Calculated properties

Formula & Functional & Remark & Result \\
\hline
Fm-3m Pt(100) on Cmcm ScGe2(010) & r²SCAN+rVV10 & - & work of separation 4.56 J/m²; shortest distance across 2.49 Å; contact potential 0.733 eV \\
orthorhombic Ta₃N₅(110) on an orthorhombic Bi₂GeO₅(100) substrate & r²SCAN+rVV10 & - & work of separation 1.78 J/m²; shortest distance across 2.03 Å; interface dipole -0.372 eV \\
orthorhombic PtF₄(010)/orthorhombic SrSi₆N₈(010) stack & r²SCAN+rVV10 with HSE06 band edges & - & valence offset (film less substrate) -2.03 eV; conduction offset (film less substrate) -3.17 eV \\
fcc Pt(111) on a L10 NbIr(101) substrate & r²SCAN+rVV10 & - & work of separation 5.44 J/m²; shortest distance across 2.71 Å; contact potential 1.43 eV \\
ferroelectric orthorhombic HfO₂(110)/orthorhombic GeS(001) stack, fit 2 & r²SCAN+rVV10 with HSE06 band edges & - & valence offset (film less substrate) -2.94 eV; conduction offset (film less substrate) 1.42 eV \\
tetragonal Pd₄Se(100) on a cubic Si(100) substrate, fit 3 & r²SCAN+rVV10 & this method failed a lab check: work of separation & work of separation 4.15 J/m² \\
bilayer NbOCl2 & r²SCAN+rVV10 & - & work of separation 0.215 J/m²; shear stiffness 23.3 GPa/nm; gap between the layers' outermost nuclei 2.35 Å \\
tetragonal Sr₂ZnN₂(001)/orthorhombic MgTi₂O₅(001) stack & r²SCAN+rVV10 with HSE06 band edges & - & valence offset (film less substrate) 3.23 eV; conduction offset (film less substrate) 0.396 eV \\
trigonal Ni₂In₃(01-11) on a tetragonal TeO₂(101) substrate & r²SCAN+rVV10 & this method failed a lab check: work of separation & work of separation 0.922 J/m² \\
tetragonal LaOF(100)/tetragonal CuGaSe₂(110) stack & r²SCAN+rVV10 with HSE06 band edges & - & valence offset (film less substrate) -2.84 eV; conduction offset (film less substrate) 2.18 eV \\
orthorhombic ScAlN₂(110) [wurtzite (10-10)] on a tetragonal BaTiO₃(110) substrate & r²SCAN+rVV10 & - & work of separation 1.43 J/m²; shortest distance across 1.85 Å; interface dipole 0.773 eV \\
cubic FeRh(111) on an α-Al(111) substrate & r²SCAN+rVV10 & - & work of separation 4.38 J/m²; shortest distance across 2.39 Å; contact potential 0.591 eV \\
trigonal Cs₂PtC₂(10-10) on a cubic InP(110) substrate & r²SCAN+rVV10 & - & work of separation 0.306 J/m²; shortest distance across 3.57 Å; interface dipole -2.04 eV \\
vertical AlOCl/BiITe heterostructure of monolayers & HSE06 with r²SCAN's spin-orbit shift & - & calculated lower sheet's gap 1.17 eV; calculated upper sheet's gap 7.51 eV \\
fcc Cu(111) on a cubic SrSe(100) substrate & r²SCAN+rVV10 with HSE06 band edges & this method failed a lab check: a barrier's change between two metals on one substrate & electron barrier 0.929 eV; hole barrier 2.01 eV \\
F-43m ZnSe(110) on F-43m AlAs(110) & r²SCAN+rVV10 & - & work of separation 1.53 J/m²; shortest distance across 2.40 Å; interface dipole -0.109 eV \\